Calculated properties

beta-Ga2O3 (C2/m), Ge on Ga's site, tetrahedral Ga site, charge +1, no free-carrier scattering, 1e20 defects/cm³ / r2SCAN + T-matrix and Boltzmann transport (remark: this method missed its lab check on dopants that give free carriers; the longest shear waves are probably too slow) / mean inverse phonon lifetime at 1 THz from the defect mass difference alone: 0.00014 ns⁻¹
bare monoclinic HfO2(001), C atom (bonded to 2 C and O) of intact adsorbed acetylacetone (enol), coverage 0.95 per nm² / PBEsol ΔSCF on r2SCAN+rVV10 geometries (remark: its lab check passed, but had no case like this; the surface is metastable, as it has a lower form; at best metastable, as a reacted form is lower; a bond of the surface opens) / E_B(C 1s) (adsorbate-free surface E_vac = 0, calibrated to one experimental line): 291.86 eV
Ru Σ7 (0001) twist GB (hcp) with H, one solute atom per 1.33 nm² / RPBE (remark: the same calculation in r2SCAN missed its lab check) / impurity segregation energy at the preferred site with respect to an interstitial position in bulk Ru (negative = exothermic): -0.20 eV
GeSi3 (P-4m2), substitutional Ta on the Si site (TaSi), an ordered alloy, on the 2g site with 2 Si + 2 Ge neighbours at a mean 2.38 Å / r2SCAN meta-GGA (remark: the spin is unsure) / number of unpaired spins in charge state +1: 0.0 / number of unpaired spins in charge state 0: 1 / number of unpaired spins in charge state -1: 2 / Ta local moment for q = 0 (PAW sphere): 0.56 μ_B / Ta local moment for q = -1 (PAW sphere): 1.00 μ_B
InF3(OH)(H2O)2⁻ (aq), octahedral, singlet / ωB97M-V/SMD//B3LYP-D4 with no outer waters / net atomic charge of indium from intrinsic atomic orbitals: 1.63 e / ⟨q_IAO⟩ of the F ligands: -0.75 e / average IAO charge per water ligand: 0.14 e / net IAO charge on coordinated hydroxide: -0.66 e / partial charge on the most positive H atom from intrinsic atomic orbital analysis: 0.431 e
amorphous SiO2 with 4.1 OH per nm², tetrakis(ethylmethylamido)hafnium adsorbed on a full inhibitor layer of bis(dimethylamino)dimethylsilane (bound by SiMe2(NMe2)2 + H* → SiC4H12N* + C2H7N; 2.1 per nm²), 1.45 nm² cell / transition-state theory on r2SCAN+rVV10 (remark: not checked against measurements; one patch of a glass that a learned potential made; the slab has a lower form; with estimated vibrations) / decadic logarithm of the molecular desorption rate constant in s⁻¹ at 150 °C: 12.4
near-interfacial V_O in an amorphous Al2O3/In3GaZn2O8 bilayer, both layers amorphous, 1.3 Å into the amorphous In3GaZn2O8 from interface 1 / HISS (remark: one site in one model; one charge is only metastable; the glass itself may hold the carrier; a nearby site is lower; a lower state of another sort isn't counted; a lower structure may be missing; the same calculation in HSE06 missed its lab check) / thermodynamic charge-state transition energy (+2/0) measured from the valence band top of amorphous In3GaZn2O8: 3.33 eV
non-crystalline SiO2 layer over a non-crystalline InGaZnO4 underlayer, Zn atom (bonded to 5 O at 1.98 to 2.30 Å; 2.7 Å from the defect's centre; 0.2 Å into the amorphous InGaZnO4 from the interface) at an O vacancy with added F (charge +1; 2.1 Å into the amorphous SiO2 from the interface) in a stack / r2SCAN ΔSCF on HSE06 geometries (remark: atoms' shifts narrowly missed their lab check; one small model of the interface; includes a wider rearrangement of the stack; atoms move off their sites) / defect-induced shift in the Zn 2p binding energy of the same atom: 0.58 eV
low-density amorphous InGaZnO4 (5.53 g/cm³), In atom (neighbours O at 2.06, 2.08, 2.18 and 2.25 Å; nearest metal In at 3.05 Å; 1.88 Å from the defect) at an O vacancy (charge +1; the missing O was bonded to 2 In and 1 Ga; nearest metals In at 1.9 Å, In at 2.2 Å, Ga at 2.9 Å, Ga at 3.2 Å and Zn at 3.2 Å) / r2SCAN meta-GGA (remark: not checked against measurements; a learned potential made the glass; this method's Ga and In couplings were 30 to 70% too small in two measured radicals; the isotropic part lacks core polarization; this form is never the stable one in HSE06) / isotropic hyperfine constant A_iso of ¹¹⁵In: 1601 MHz / smallest-magnitude eigenvalue of the In-115 hyperfine matrix: 1530 MHz / ¹¹⁵In hyperfine coupling tensor principal component (intermediate in magnitude): 1535 MHz / ¹¹⁵In HFCC (largest-magnitude principal component): 1739 MHz
one oxygen atom introduced into the amorphous W4N structure, mean over cells / r2SCAN on a learned potential's geometries (remark: a learned potential made the glass) / mean hop length along the easiest endless path: 1.5 Å
gas-phase EI fragmentation pathway InCl2(AsH3) + e⁻ → InCl(AsH3) + Cl⁺ + 2e⁻ / ωB97M-V//ωB97X-D3(BJ) (remark: not checked against measurements) / 0 K thermochemical threshold energy: 15.06 eV
single Ir adatom at a B-type step on Ir(111) with 50% In in the edge row, at every other site / RPBE (remark: the same calculation in r2SCAN+rVV10 missed its lab check on barriers; the adatom is metastable, as it's lower once it enters or rearranges the surface; the added element's arrangement is assumed) / terrace hopping barrier, upper terrace: 0.361 eV / energy barrier for hops parallel to the step, at its lower edge: 0.725 eV / energy barrier for an adatom at the upper step edge to hop down to the lower terrace: 0.870 eV / excess energy of the hop-down transition state over the terrace-hop transition state: 0.374 eV / step-edge exchange barrier for downward transport, referenced to the adatom at the upper edge: 0.332 eV / ES barrier for descent by exchange, E_saddle(step) − E_saddle(terrace): -0.164 eV
N_O in amorphous Ga-Zn oxide (Ga:Zn = 5:1), at an O site originally bonded to Ga at 1.79 Å, Ga at 1.88 Å, Ga at 1.91 Å / HSE06 (relaxed in HSE06) (remark: a learned potential made the glass; not checked against measurements, and a related check on crystals missed; the RPA puts such levels lower in energy; one site in one model) / transition level (+1/-1) below E_c: 1.87 eV
La2Ir3Ge5 (Ibam), r2SCAN structure, axes c < a < b / r2SCAN + SOC / ballistic conductance per unit area across the (001) plane: 0.186 ×10¹⁵ S/m² / ballistic conductance per unit area across the (100) plane: 0.162 ×10¹⁵ S/m² / ballistic conductance per unit area across the (010) plane: 0.170 ×10¹⁵ S/m² / ballistic conductance per unit area across the (110) plane: 0.176 ×10¹⁵ S/m² / ballistic conductance per unit area across the (101) plane: 0.180 ×10¹⁵ S/m² / ballistic conductance per unit area across the (011) plane: 0.189 ×10¹⁵ S/m²
H-terminated Si(100)-(2×1) (one H per dimer atom), band of the scissor of CH2 bonded to C and Si (one mode per cell) at the reacting site after the step Si-H* + Si(nPr)Cl3 → Si-Si(nPr)Cl2* + HCl, 1.2 nm² cell / rev-vdW-DF2 (remark: not checked against measurements; the product may have lower forms) / infrared intensity per cell for polarization perpendicular to the surface: 0.9 km/mol
amorphous mixed oxide of indium, gallium and zinc in the atomic proportions 5:1:3, In atom (bonded to 6 O; 3.05 Å from the defect) at interstitial H (charge +1; as a hydroxyl; nearest metals Zn at 2.4 Å, In at 2.5 Å, In at 2.8 Å, In at 3.0 Å and In at 3.1 Å) / r2SCAN meta-GGA (remark: such values missed their lab check, which had only other elements; a learned potential made the glass) / QCC C_Q for In-115: -128 MHz / asymmetry parameter of the nuclear quadrupole interaction: 0.54
V + Cu system (two neutral atoms in free space), lowest electronic state found / scalar-relativistic r2SCAN / highest occupied orbital eigenvalue ε_H at 1.1 Å: -3.95 eV / highest occupied orbital eigenvalue ε_H at 1.2 Å: -3.76 eV / highest occupied orbital eigenvalue ε_H at 1.3 Å: -3.58 eV / highest occupied orbital eigenvalue ε_H at 1.4 Å: -3.44 eV / highest occupied orbital eigenvalue ε_H at 1.5 Å: -3.19 eV / highest occupied orbital eigenvalue ε_H at 1.6 Å: -2.97 eV
wurtzite-type AlN with magnesium substituted on 16.7% and titanium on 16.7% of the cation sites, (0001) film at +3% biaxial strain, one quasi-random Al32Mg8Ti8N48 cell, single domain / DFT-LDA (remark: not checked against measurements; functionals disagree widely) / piezoelectric tensor component e33: 3.67 C m⁻²
amorphous oxide of In and Ga in the atomic ratio 3:1, O atom (bonded to 4 In; 3.21 Å from the defect) at an O vacancy (charge +2; the missing O was bonded to 4 In; nearest metals In at 2.4 Å, In at 2.5 Å, In at 2.6 Å, In at 3.1 Å and In at 3.2 Å) / HSE06 on r2SCAN geometries (remark: such values missed their lab check; a learned potential made the glass; includes a lasting rearrangement of the glass) / ¹⁷O quadrupolar coupling constant C_Q: 3.79 MHz
otherwise bare AlN(10-10), reaction H* + H* → H2(g) (recombinative desorption) at two top atoms that surface each other across a trough (Al-H and N-H), 1.23 nm² cell / transition-state theory on ωB97M-V//r2SCAN+rVV10 (remark: r2SCAN+rVV10 missed its lab check on barriers; the products lie above the transition state) / log10(k/s⁻¹) at 1100 °C: 8.5 / log10(k/s⁻¹) at 1350 °C: 9.2 / log10(k/s⁻¹) at 1600 °C: 9.7
4H-SiC:Ge (P63mc, [Ge] = 3.0×10²¹ cm⁻³, 6.25% of Si sites), periodic array of neutral dopants, site beside 4 C (hexagonal), at the undoped r2SCAN lattice, site symmetry 3m, no spin-orbit coupling / HSE06 on r2SCAN geometries (remark: not checked against measurements; another form is close in energy, and other methods may prefer it) / ΔE of the lowest split CBM level (doped minus undoped): -0.006 eV / spectral weight (split conduction band edge, lowest level): 27 % / energy of the second-lowest split conduction-band-edge level in the doped crystal relative to the undoped edge: 0.057 eV / spectral weight carried by the second-lowest level arising from the conduction-band-edge splitting: 57 % / energy change from undoped to doped crystal for the third-lowest sublevel of the conduction band minimum: 0.219 eV / spectral weight of the third-lowest level into which the conduction band edge splits: 15 %
free-standing (-111) slab of monoclinic (P21/c) ZrO2 with 8 cation layers, bare / r2SCAN+rVV10 (remark: not checked against measurements; the k-mesh can miss a band edge) / E_vac − E_VBM averaged over both surfaces: 6.85 eV / electron affinity averaged over both surfaces: 2.99 eV / calculated band gap (counting any surface states): 3.86 eV
OH-terminated amorphous Al2O3 (7.2 OH nm⁻²), surface Al atom (bonded to 5 O, and to N of the adsorbate; 2.0 Å below the adsorbate-free surface's top heavy atom) beside intact adsorbed aniline, coverage 0.90 per nm² / r2SCAN ΔSCF on r2SCAN+rVV10 geometries (remark: one small patch, and a learned potential made the glass; the surface is metastable, as it has a lower form) / Al 2p3/2 CLS relative to the substrate component: 0.56 eV / initial-state contribution to the Al 2p3/2 core-level shift relative to the substrate peak: 0.53 eV / Al 2p3/2 XPS shift due to final-state effects, measured from the substrate's own peak: 0.03 eV
gaseous BiPh, name: phenylbismuth / ωB97X-D3(BJ) / central atom–ligand distance d(Bi–C): 2.211 Å